First-principles data

Q: What does r²SCANh give for CdSe2 in Pnnm?
A: The cell volume per atom is 25.4 Å^3/atom.